At the MS-PBEl level, a (100)-oriented surface of LaSnO [P4/nmm] (10.1 Å slab) (remark: doubtful) shows a density of states N(E) averaged over approximately E_F ± 0.2 eV of 0.235 states/eV per atom.